formula; space group; system; functional; remark; E_strain [meV/atom]; ⟨σ∥⟩ (tension positive) [GPa]
CdHgTe2; P3m1; +1.5% biaxial strain in the (0001) plane; DFT (LDA); -; 3.712; 1.149
trigonal PbGe2SnTe5; P3m1; +2% biaxial strain in the (0001) plane, other dimensions held; rev-vdW-DF2; -; 5.940; 1.605
B2 MnNi; Pm-3m; -1.2% biaxial strain in the (110) plane; PET-OMat-S (machine-learned potential); not the ground state; 3.328; -3.683
Co3NiSi4; R3; -3% biaxial strain in the (0001) plane; GFN1-xTB (tight binding); -; 15.90; -7.280